Computed values

[rev-vdW-DF2] moncheite (platinum ditelluride), +3% [0001] uniaxial strain, lateral dimensions fixed: DOS near E_F (about ±0.2 eV) = 0.435 states/eV per atom, Fermi velocity averaged over the Fermi surface = 5.375 10⁵ m/s, strain energy E_s = 3.196 meV per atom, longitudinal stress in uniaxial tension (+) or compression (−) = 1.322 GPa
[r²SCAN] Au₃Ag₃Sn₂ [No. 25]: DOS near E_F (about ±0.2 eV) = 0.294 states/eV per atom
[PBE] Hf₂TiNbN₄ [No. 160], (0001) in-plane biaxial strain of +2%: DOS near E_F (about ±0.2 eV) = 0.402 states/eV per atom
[LDA] Pb2HgSe3 [Immm] (remark: doubtful): DOS near E_F (about ±0.2 eV) = 0.159 states/eV per atom
[PBE] Mn3Co3Ga2 [R-3m] (remark: doubtful): DOS near E_F (about ±0.2 eV) = 0.660 states/eV per atom, spin polarization near the Fermi level = 7.26 %, largest local spin magnetic moment μ_spin = 3.023 Bohr magnetons
[PBEsol] LiIr₂Sn [No. 225]: DOS near E_F (about ±0.2 eV) = 0.268 states/eV per atom, Fermi velocity averaged over the Fermi surface = 9.336 10⁵ m/s
[PBEsol] Ti₂CuAl [No. 65], 4 GPa: DOS near E_F (about ±0.2 eV) = 1.013 states/eV per atom, Fermi velocity averaged over the Fermi surface = 3.086 10⁵ m/s
[PBEsol] Ag₂In₄Sn [No. 107], (100) in-plane biaxial strain of +2.4%, no out-of-plane cell relaxation: DOS near E_F (about ±0.2 eV) = 0.465 states/eV per atom, strain energy E_s = 9.508 meV per atom, avg. in-plane stress (+ = tension) = 2.541 GPa
[PBEsol] PdFe [P4/mmm], on the lattice of NiFe: DOS near E_F (about ±0.2 eV) = 0.992 states/eV per atom, spin polarization near the Fermi level = 15.11 %, largest local spin magnetic moment μ_spin = 1.627 Bohr magnetons [expt.: unstrained PdFe (P4/mmm): ordered moment 2.9 μB (for Fe, neutron diffraction)]
[LAK] ZrTiSe₄ [No. 164]: DOS near E_F (about ±0.2 eV) = 0.088 states/eV per atom
[rVV10] PdGe (palladium monogermanide) [No. 194]: DOS near E_F (about ±0.2 eV) = 0.561 states/eV per atom
[PBE] HfTa₂O₆ [No. 164]: DOS near E_F (about ±0.2 eV) = 0.287 states/eV per atom